First-principles data

When La migration by the vacancy mechanism in cubic Y2O3 [Ia-3] (path: the lowest for long-range travel, on Y's site, paired with a vacancy of Y, charge -3) is calculated with r2SCAN (remark: not checked against measurements), the migration barrier is 2.78 eV.
We ran PBE0-D3(BJ)/SMD//B3LYP-D4 on HF-mediated Si-O bond rupture of Si(C(CH$_{3}$)$_{3}$)(OH)$_{2}$-OSiH$_{3}$ with H$_{3}$O⁺ in aqueous solution, a cluster model of a low-dielectric-constant film or silane monolayer (1 M pre-complexed etchant, +3 explicit H2O, associative route) (remark: this method missed its lab check) and found that its Gibbs energy of the product complex relative to the separated reactants (25 °C) is 8.8 kJ/mol.
When a near-interfacial O_i defect in the SiO$_{2}$-on-Si(001) structure (model #2) (0.0 Å into the Si from interface 1, bonded to 2 Si at charge 0) is calculated with HSE06 (remark: one site in one model; the defect moves or rebonds away from this site), the net spin moment (charge state 0) is 0.00 μB, the length of the O atom's shortest bond, to Si (charge state 0) is 1.604 Å and the intrinsic atomic orbital (IAO) charge of the O atom (charge state 0) is -0.92 e.
When the reaction SnCl3* + H* → SnCl2* + HCl(g) (elimination from an adsorbed fragment; the group's Cl leaves with the other site's H, and its Sn atom bonds to that site) at two bonded surface atoms (Ge-SnCl3 and Ge-H) on (110)-oriented Si with an otherwise H-saturated surface (periodic cell with a 1.25 nm² cross section) is calculated with rev-vdW-DF2//r2SCAN+rVV10 (remark: not checked against measurements; no saddle was found), the activation barrier is 1.92 eV and the overall barrier (largest rise from any state to a later one, desorption included) is 1.92 eV.
We ran rev-vdW-DF2 on Ir(EtCp)(chd) adsorbed on Ir(100) (chd: 1,3-cyclohexadiene) (remark: this method missed its lab check on binding energies; an adsorbed state has a lower form, perhaps behind a barrier) and found that its harmonic free energy of adsorption at 10 Pa (200 °C) is -0.26 eV, its harmonic free energy of adsorption at 10 Pa (300 °C) is 0.02 eV and its harmonic free energy of adsorption at 10 Pa (400 °C) is 0.30 eV.
When an O atom (neighbours Ga at 1.77 Å (which has 3 O), Zn at 1.96 Å (4 O), Zn at 2.02 Å (4 O); 1.86 Å from the defect) at an O vacancy (charge +2; the missing O was bonded to 1 Ga and 2 Zn; nearest metals Zn at 2.0 Å, Ga at 2.0 Å, Zn at 2.5 Å, Zn at 3.2 Å and Ga at 3.2 Å) in amorphous Ga-Zn oxide (Ga:Zn = 1:5) (1 eV broadening, energy scale calibrated to ZnO's measured peak) is calculated with r2SCAN with a full core hole (remark: not checked against measurements; a learned potential made the glass), the peak cross-section of the O K-edge absorption (1st of 5 peaks) is 0.80 Mb, the peak cross-section of the O K-edge absorption (2nd of 5 peaks) is 0.76 Mb, the peak cross-section of the O K-edge absorption (3rd of 5 peaks) is 0.92 Mb, the peak cross-section of the O K-edge absorption (4th of 5 peaks) is 0.45 Mb and the peak cross-section of the O K-edge absorption (5th of 5 peaks) is 0.56 Mb.
We ran rev-vdW-DF2//r2SCAN+rVV10 on the reaction O-H* + ZrCp(NMe2)3 → O-Zr(C5H5)(NMe2)2* + HNMe2 (first ligand exchange) on hydroxylated α-Al$_{2}$O$_{3}$(0001) with 5.1 terminal OH and 5.1 bridging OH per nm² (1.37 nm² slab cell) (remark: not checked against measurements; other bonds change too) and found that its reaction energy (from the separated reactants to the separated products) is -1.22 eV, its reaction energy (from the separated reactants to the adsorbed products, before desorption) is -1.92 eV and its desorption energy of the gaseous product is 0.70 eV.
We ran binary-encounter-Bethe (BEB) theory on Hartree-Fock orbitals with an ωB97M-V threshold on gaseous SnMe (name: methyltin) (remark: this method missed its lab check) and found that its peak total electron-impact ionization cross section is 8.31 Å².